formula & symmetry & method & static dielectric constant \\
\hline
SnGe$_{2}$O$_{6}$ & C2 & GGA-PBE & 6.9 \\